DFT results

- HfTaC2 (P4/nmm), (110) surface, 9.0 Å film: SG4 electronic density of states near the Fermi level (within about 0.2 eV) 0.214 states/eV per atom
- MoSiZr(001) slab (Pnma), 16.3 Å film: HSE06 electronic density of states near the Fermi level (within about 0.2 eV) 0.441 states/eV per atom
- half-Heusler RuSbZr(110) slab, 6.6 Å film: HSE06 electronic density of states near the Fermi level (within about 0.2 eV) 0.663 states/eV per atom
- MoPd5(010) slab (Cmmm), 5.8 Å film: MS-B86bl electronic density of states near the Fermi level (within about 0.2 eV) 1.065 states/eV per atom
- MgLaNi2As2 (P-3m1), (10-10) surface, 10.7 Å film: r2SCAN electronic density of states near the Fermi level (within about 0.2 eV) 0.521 states/eV per atom
- CoFe2Ni2Pd, (100) thin film, about 11 Å thick (on the ordered crystal's own axes), with Mn for the outermost Ni: HSE06 electronic density of states near the Fermi level (within about 0.2 eV) 0.287 states/eV per atom, spin polarisation near the Fermi level -17.56 %, highest spin magnetic moment among all atomic sites 4.247 μ_B
- Al2N2Ti3V (P3m1): r2SCAN+D3(BJ) electronic density of states near the Fermi level (within about 0.2 eV) 0.512 states/eV per atom
- RuTaV2(110) slab (F-43m), 6.5 Å film: TM electronic density of states near the Fermi level (within about 0.2 eV) 1.226 states/eV per atom
- Al4CoCu2, (100) thin film, about 12 Å thick (on the ordered crystal's own axes), with Sn for the outermost Al: SCAN+rVV10 electronic density of states near the Fermi level (within about 0.2 eV) 0.471 states/eV per atom
- In2Rh, (10-10) thin film, about 13 Å thick, with Mg for the outermost In: HSE06 electronic density of states near the Fermi level (within about 0.2 eV) 0.317 states/eV per atom
- MgZr3Pt2PdIn2 (Amm2): HSE06 electronic density of states near the Fermi level (within about 0.2 eV) 0.315 states/eV per atom
- AuGa2InLa (Imm2): LDA electronic density of states near the Fermi level (within about 0.2 eV) 0.302 states/eV per atom